orthorhombic NiLaGe₂ (Cmcm) was studied in DFT-r2SCAN, where its ΔH_f equals -0.81 eV atom⁻¹. Ta2FeIrGeSb (Pmn21) was studied in r²SCAN+rVV10, where its bulk modulus B equals 206 GPa. monoclinic Ca₂La₂NiO₈ (P2₁/c) was studied in DD-r²SCANH with spin-orbit coupling, where its energy by which the lowest direct gap exceeds the band gap with the DD-r2SCANH functional equals 0.06 eV. trigonal Ca₂SrP₂ (P3̄m1) was studied in LAK, where its ΔH_f equals -1.32 eV atom⁻¹.